We ran DFT-HSE06 on Cu on B's site in BN [F-43m] (charge 0, spin 1, about C2v symmetry, nucleus: Cu with 4 N at 1.79 to 1.82 Å, part of the defect and with the most spin) (remark: transition-metal guests' couplings missed their lab check; the orbital term is left out, and may be large) and found that its dipolar ⁶³Cu hyperfine coupling A_dip (A∥ = A_iso + 2A_dip) is 52.7 MHz.